interstitial O in amorphous InGaZnO4 of low density (5.24 g/cm³) (at a site where it rests at charge 0 as a peroxide ion, with O bonded to Zn at 1.96 Å, Zn at 2.10 Å, In at 2.23 Å, and O bonded to Zn at 2.01 Å, In at 2.32 Å, Fermi level at the conduction band minimum, against ½O2) was studied in HISS (remark: a learned potential made the glass; not checked against measurements, and a related check on crystals missed; a single hole may be bound too weakly; one site in one model), where its formation energy in charge state -1 equals -0.24 eV.
Within r2SCAN+rVV10, B-substituted GaN in the layered hexagonal phase, kept flat, with B at 8.33% cation-site occupancy (stress-free, one quasi-random Ga44B4N48 cell) is found to have a volume/cation of 22.00 Å³ and an axial ratio of 1.537.
gadolinium-doped tetragonal HfO₂ (space group P42/nmc) with Gd on 6.25% of its cation sites and compensating vacancies on 1.56% of its O sites (clamped to the polar phase's (001) plane at +3% biaxial strain, in its own lowest orientation, one quasi-random Hf30Gd2O63 cell) was studied in PBEsol (remark: not checked against measurements; the tetragonal cell is distorted, and is tetragonal only on average), where its mean high-frequency relative permittivity equals 4.88.
N2 adsorbed on bare Rh(111) (coverage 1.01 per nm², intact) was studied in rev-vdW-DF2 (remark: the same calculation in r2SCAN+rVV10 missed its lab check), where its adsorption energy (negative if bound) equals -0.64 eV.
the reaction Al(N(CH3)2)3I* → Al(N(CH3)2)2I* + N(CH3)2* on Al-terminated γ-TiAl(110) was studied in rev-vdW-DF2 (remark: this method missed its lab check), where its activation barrier relative to the adsorbed reactant equals 0.56 eV.
TS2 of aqueous Si-N scission by NH₂O⁻ (silicon nitride modeled as the cluster Si(NHSiH₃)₂F-NHSiH₃) (3 further explicit waters, etchant at 1 mol/L, associative path; at this point: H transfer) was studied in ωB97M-V/SMD//B3LYP-D4, where its Si-N Wiberg bond order (bond to the leaving group) equals 0.50, its IAO charge on the central Si atom equals 1.76 e and its leaving N atom charge (IAO) equals -1.03 e.
Within RPBE//r2SCAN+rVV10, the reaction Hf* + F* + SiH4(g) → HfH* + SiH3F(g) at a top Hf atom (originally bonded to already come out onto the surface, 6.3 Å from its site, and has 6 F) on fluorinated m-HfO₂(1̄11), F areal density 18.3 × 10¹⁴ cm⁻² (in a rebuilt form of the surface, 1.31 nm² cell) (remark: not checked against measurements; the surface has many rebuilt forms, and lower ones may exist; the surface is metastable, as it has a lower form) is found to have an energy change on ligand uptake of 1.83 eV.
Within r2SCAN+rVV10, XeF₂ on the (0001) face of low-quartz SiO₂ bearing 9.7 geminal silanol groups per nm² (coverage 0.70 per nm², intact) is found to have a shortest nonbonded F···Si distance between adsorbate F and surface Si of 3.10 Å and a largest change in Xe-F bond length on adsorption of 0.021 Å.
the elementary step CH₂CHCH₂* + O* → CH₂CCH₂* + OH* on Ru(0001) was studied in optB88-vdW//rev-vdW-DF2 (remark: not checked against measurements), where its reaction energy with each species adsorbed separately equals 0.58 eV.
Within one-shot HSE06 on r2SCAN+rVV10 orbitals and geometries, a free-standing (-111) film of 6 cation layers cut from monoclinic (P21/c) ZrO2 (bare, doped with 2 La for Zr and 1 O vacancy per 44 Å² cell, dopants in the second cation layer) (remark: not checked against measurements; the k-mesh can miss a band edge) is found to have a depth of the valence band maximum below the vacuum level of the face near the dopants of 6.86 eV, an ionization energy I of the face farther from the dopants of 7.59 eV, an E_vac − E_CBM at the surface near the dopants of 2.22 eV, an electron affinity of the far surface of 2.95 eV and a computed VBM–CBM gap (counting any surface states) of 4.7 eV.
Si(111) with one H on every top Si atom after H→Cl exchange of 5.2 per nm² (1.15 nm² cell) was studied in r2SCAN+rVV10 (remark: this method missed its lab check on level shifts), where its vacuum level shift relative to the unmodified surface, referenced to the electrostatic potential deep in the slab equals 0.90 eV.
the reaction Cu(dmap)2* → Cu(CH3N(CH3)CH2CH(CH2)O)(dmap)* + H* on Al-terminated θ-CuAl2(001) precovered with 3.8 CH3 per nm² (1.83 nm² cell, dmap: 1-dimethylamino-2-propoxide) was studied in harmonic transition-state theory on optB88-vdW//rev-vdW-DF2 (remark: the same calculation in rev-vdW-DF2 missed its lab check on clean surfaces' barriers; the surface itself rearranges; the layer rearranges into a higher form than its reference, and a lower one may exist; the search may have missed a lower arrangement of the layer; may be too fast, as any rise to the separated fragments isn't counted), where its log10(k_f/s⁻¹) at 200 °C equals -1.7, its log10(k_f/s⁻¹) at 300 °C equals 0.8, its log10(k_f/s⁻¹) at 400 °C equals 2.6 and its log10 of the reactive uptake coefficient at 300 °C, excluding site blocking by the layer equals 0.0.